DFT results

With r²SCAN+rVV10, we obtain for S4 Ti1 Tl4 (P-1) a calculated bandgap energy of 2.13 eV.
Calculations on VSbO4 (vanadium antimonate) (C2/c) with r²SCAN+rVV10 yield a density ρ of 5.12 g/cm3, a formation energy ΔEcp relative to the most competing phases of 87 meV per atom and a cohesive energy of the solid of 5.24 eV atom⁻¹. When VSbO4 (P42/mnm) is measured, the density is 5980 kg/m³.
Calculations on Mg1 Ni1 O12 Ta4(100) (Cmmm) with r²SCAN yield an ionization potential (IP) of 7.31 eV.
Calculations on Ag1 Al1 As2 Ca3 Se2 (Cc) with HSE06 yield a volume per atom of 25.3 Å³ per atom.
Calculations on the (001) surface of AgVP2Se6 (P1) with HSE06, as a correction to r²SCAN+rVV10 yield a HSE06 ionisation potential (IP) of 5.96 eV and a HSE06 electron affinity of the most stable surface of 4.43 eV.
Calculations on CsBiF6 (caesium hexafluorobismuthate) (R-3) with r²SCAN yield an enthalpy of formation of -2.40 eV atom⁻¹.
With PBE0, we obtain for Ca3 Mg1 O4 (Cmmm) a calculated bandgap energy of 6.36 eV.
Calculations on RhAgHgGe (F-43m) with r²SCAN+rVV10 yield a magnetic moment of 0.00 μB per atom.
With HSE06, we obtain for PbS2 (lead disulfide) (I4/mcm) a magnetic moment of 0.00 μB per atom.
Calculations on Mo1 Pt8(411) (I4/mmm) with r²SCAN yield a vacuum work function of 5.37 eV.
With r²SCAN, we obtain for Br1 Dy1 O1 (P4/nmm) a shear elastic modulus of 24 GPa and a modulus of elasticity in tension of 57 GPa.
With r²SCAN, we obtain for Co16 Si8 Sr5 (Cmmm) a shear elastic modulus of 21 GPa and a modulus of elasticity in tension of 53 GPa.